According to MACE-MPA-0 (machine-learned potential), Al3Co6MoHf2 in P4/mmm, tetragonal (ε_biax = +1.2% in the (001) plane) (remark: doubtful: it relaxed to a cell whose proportions differ from the given one's by over 8%) has an E_strain of 1.794 meV per atom and an average in-plane normal stress (+ tensile, − compressive) of 1.646 GPa.

According to DFT (PBEsol), Fe5Hf in F-43m, cubic (ε_biax = -1% in the (001) plane) has an E_strain of 2.325 meV per atom and an average in-plane normal stress (+ tensile, − compressive) of -2.996 GPa.

According to OFR2, MgPd5Al4 in P4/mmm (-1% biaxial strain in the (100) plane) (remark: doubtful) has an E_strain of 1.186 meV per atom.

According to MACE-MPA-0 (machine-learned potential), CrCuO2 in P6_3/mmc, hexagonal (biaxially strained by +1.5% in the (0001) plane, cell otherwise fixed) has an E_strain of 4.248 meV per atom and an average in-plane normal stress (+ tensile, − compressive) of 3.819 GPa.

According to rigid-ion Morse (force field), t-ZrO2 (+2.25% shear, axes [001] and [110]) (remark: doubtful) has an E_strain of 1.934 meV per atom and a τ_shear of 2.502 GPa.

At the MACE-MPA-0+D3(BJ) (machine-learned potential) level, Al3Ga2InAs6 in P3m1, trigonal (uniaxial strain ε = +1.6% along [11-20]) shows an E_strain of 1.590 meV per atom and a uniaxial tensile stress (negative in compression) of 1.332 GPa.

According to PET-OMat-S (machine-learned potential), Au8Ni in I4/mmm, tetragonal (uniaxial strain ε = +1% along [100]) has an E_strain of 0.122 meV per atom and a uniaxial tensile stress (negative in compression) of 0.161 GPa.

According to SevenNet-l3i5 (machine-learned potential), Ni4Co3Hf2 in C2/m, monoclinic (ε_biax = -0.8% in the (010) plane) has an E_strain of 1.430 meV per atom and an average in-plane normal stress (+ tensile, − compressive) of -2.232 GPa.

According to MACE-MPA-0 (machine-learned potential), Ti3Rh2Cu2Al in Pmm2 (+0.8% biaxial strain in the (001) plane) has an E_strain of 0.743 meV per atom and an average in-plane normal stress (+ tensile, − compressive) of 1.019 GPa.

According to GFN1-xTB (tight binding), CdCu7 in Fm-3m, cubic (uniaxial strain ε = -0.75% along [001]) has an E_strain of -0.080 meV per atom and a uniaxial tensile stress (negative in compression) of 0.114 GPa.

At the DFT (PBEsol) level, LiS in P6_3/mmc, hexagonal (biaxially strained by +4.5% in the (0001) plane, cell otherwise fixed) shows an E_strain of 18.36 meV per atom and an average in-plane normal stress (+ tensile, − compressive) of 3.920 GPa.

According to r2SCAN+D3(BJ), TiZrSe2S2 in P2/m, monoclinic (ε_biax = +0.75% in the (100) plane) has an E_strain of 1.083 meV per atom and an average in-plane normal stress (+ tensile, − compressive) of 1.155 GPa.

According to r2SCAN+SOC, Rh7Ti in Fm-3m, cubic (ε_biax = +2% in the (110) plane) has an E_strain of 18.46 meV per atom and an average in-plane normal stress (+ tensile, − compressive) of 10.31 GPa.

At the PET-OMAD-S (machine-learned potential) level, YPt2Sn in P63/mmc (+3% uniaxial strain along [1-100]) shows an E_strain of 7.246 meV per atom and a uniaxial tensile stress (negative in compression) of 3.700 GPa.

At the PET-OMAD-S (machine-learned potential) level, Cd3Hg2Te5 in R3m, rhombohedral (ε_biax = +1% in the (11-20) plane) shows an E_strain of 1.312 meV per atom and an average in-plane normal stress (+ tensile, − compressive) of 0.610 GPa.

At the CHGNet 0.3.0 (machine-learned potential) level, Co4MoHf5 in P4/mmm, tetragonal (+1.5% shear, axes [100] and [001]) shows an E_strain of 0.153 meV per atom and a τ_shear of 0.189 GPa.

At the GFN1-xTB (tight binding) level, tetradymite-type Bi2Se2Te (uniaxial strain ε = +1.2% along [0001]) shows an E_strain of 0.336 meV per atom and a uniaxial tensile stress (negative in compression) of 0.336 GPa.

According to r2SCAN meta-GGA, ZnBeCu4Ge2Se6Te2 in Pm, monoclinic (biaxially strained by +1.6% in the (001) plane, cell otherwise fixed) has an E_strain of 5.040 meV per atom and an average in-plane normal stress (+ tensile, − compressive) of 2.305 GPa.

At the DFT-LDA level, AlFe7 in I4/mmm, tetragonal (biaxially strained by +3.6% in the (001) plane, cell otherwise fixed) shows an E_strain of 37.99 meV per atom and an average in-plane normal stress (+ tensile, − compressive) of 14.14 GPa.

At the DFT (PBEsol) level, tetragonal CdCu2GeSe4 (ε_biax = -4.5% in the (100) plane) shows an E_strain of 20.07 meV per atom and an average in-plane normal stress (+ tensile, − compressive) of -3.141 GPa.

At the r2SCAN meta-GGA level, Nb3TaGa4O16 in C2, monoclinic (-3.6% [001] uniaxial strain, lateral dimensions fixed) shows an E_strain of 15.96 meV per atom and a uniaxial tensile stress (negative in compression) of -13.28 GPa.

At the PET-OMat-S (machine-learned potential) level, WFe2Ni in P4/mmm (+0.8% biaxial strain in the (001) plane) shows an E_strain of 1.209 meV per atom and an average in-plane normal stress (+ tensile, − compressive) of 1.959 GPa.

At the PET-OMat-S (machine-learned potential) level, WAg4O5 in I4/m, tetragonal (ε_biax = -1% in the (001) plane) shows an E_strain of 0.722 meV per atom and an average in-plane normal stress (+ tensile, − compressive) of -0.816 GPa.

According to r2SCAN meta-GGA, Mo3V2Nb4 in P-3m1, trigonal (ε_biax = -2% in the (0001) plane) (remark: doubtful) has an E_strain of 6.702 meV per atom.

At the PBEsol+D3(BJ) level, B1 ZnO (-1.5% [111] uniaxial strain, lateral dimensions fixed) shows an E_strain of 2.252 meV per atom and a uniaxial tensile stress (negative in compression) of -4.775 GPa.

According to DFT (PBEsol), CuPt in C2, monoclinic (ε_biax = -2.4% in the (100) plane) has an E_strain of 21.08 meV per atom and an average in-plane normal stress (+ tensile, − compressive) of -10.84 GPa.

According to DFT (PBEsol), AgInTeS in I212121 (+1% uniaxial strain along [100]) has an E_strain of 0.192 meV per atom and a uniaxial tensile stress (negative in compression) of 0.231 GPa.

According to MEAM (force field), B2 MnNi (uniaxial strain ε = -2% along [001]) has an E_strain of -1.401 meV per atom and a uniaxial tensile stress (negative in compression) of 1.565 GPa.

According to MACE-MPA-0 (machine-learned potential), SnCoAg2S4 in I-4, tetragonal (biaxially strained by +1% in the (001) plane, cell otherwise fixed) has an E_strain of 1.533 meV per atom and an average in-plane normal stress (+ tensile, − compressive) of 1.053 GPa.

At the DFT-LDA level, chalcopyrite GaCuS2 in I-42d, tetragonal (ε_biax = -2.4% in the (110) plane) shows an E_strain of 11.10 meV per atom and an average in-plane normal stress (+ tensile, − compressive) of -4.143 GPa.

At the r2SCAN meta-GGA level, GaInO3 II (+0.75% shear, axes [1-100] and [0001]) shows an E_strain of 0.197 meV per atom and a τ_shear of 0.748 GPa.

According to optB88-vdW, ZrHf3O8 in P-4m2, tetragonal (ε_biax = -1% in the (110) plane) has an E_strain of 2.998 meV per atom and an average in-plane normal stress (+ tensile, − compressive) of -4.476 GPa.